Pd7Rh2(10-10) surface (P-31m), t_film = 8.2 Å
functional: HSE
remark: doubtful: it includes the strain energy of another functional's geometry
surface energy γ: 1.73 J m-2

Bi2In3Ca(001) surface (C2/c), t_film = 17.9 Å
functional: r²SCAN
remark: doubtful: the cells may differ in a second way, such as a distortion that only some of them made, so their differences needn't come from the stated change
surface energy γ: 0.44 J m-2

AlCoHf(10-10) surface (P-62m), t_film = 5.9 Å
functional: LDA
remark: doubtful: it includes the strain energy of another functional's geometry
surface energy γ: 2.67 J m-2

RbKCdO2 (I4mm), (110) surface, 5.6 Å film
functional: GGA-PBEsol
surface energy γ: 0.16 J m-2

nickel trifluoride(11-20) surface (R-3), t_film = 9.6 Å
functional: HISS
remark: doubtful: it includes the strain energy of another functional's geometry
surface energy γ: 0.08 J m-2

PdBa2Ge(11-20) surface (R3m), t_film = 4.5 Å
functional: WC
remark: doubtful: it includes the strain energy of another functional's geometry
surface energy γ: 0.70 J m-2

CrTl2AgCl6(010) surface (C2/m), t_film = 6.9 Å
functional: r²SCAN
remark: doubtful: it includes the strain energy of another functional's geometry
surface energy γ: 0.23 J m-2

MoTa6(101) surface (I4/mmm), t_film = 9.6 Å
functional: HSE
remark: doubtful: it includes the strain energy of another functional's geometry
surface energy γ: 2.89 J m-2

PtRh3Mn(010) surface (P2_1/m), t_film = 3.8 Å
functional: r²SCAN
remark: not the ground state; doubtful
surface energy γ: 2.24 J m-2

AuBa2P(110) surface (Fm-3m), t_film = 11.0 Å
functional: HSE03
remark: doubtful: it includes the strain energy of another functional's geometry
surface energy γ: 0.49 J m-2

MoTa2Ti(010) surface (Immm), t_film = 4.6 Å
functional: MS-B86bl
remark: doubtful: it includes the strain energy of another functional's geometry
surface energy γ: 2.41 J m-2

TaPt5 (C2/m), (010) surface, 7.8 Å film
functional: SevenNet-0 (machine-learned potential)
surface energy γ: 1.82 J m-2